{"formula": "BaCoO₂", "sg": "#152", "xc": "GGA-PBEsol", "calculated density [g/cm3]": 5.946, "average distance from each atom to its closest neighbor [angstrom]": 2.065, "cell parameter a [angstrom]": 5.719, "lattice constant c [angstrom]": 6.751, "avg. NN distance at the Co site (4 neighbors) [angstrom]": 1.930, "experimental value": "a = 5.85, c = 6.73 Å (hexagonal, BaZnO2 type)"}
{"formula": "InAl₅P₂As₄", "sg": "#25", "case": "under biaxial strain of +1.2% in the (010) plane", "xc": "GGA-PBEsol", "hole conductivity effective mass (directional harmonic mean) [m_e]": 0.233, "strain energy [meV per atom]": 2.928, "average in-plane normal stress (+ tensile, − compressive) [GPa]": 1.740}
{"formula": "ordered ZnS₀.₅Se₀.₂₅Te₀.₂₅", "sg": "#156", "xc": "GGA-PBE", "heat of formation [eV/atom]": -0.64}
{"formula": "TiNbSi₂", "sg": "#166", "xc": "SevenNet-l3i5 (machine-learned potential)", "remark": "doubtful: it relaxed to a cell whose proportions differ from the given one's by over 8%", "heat of formation [eV/atom]": -0.39}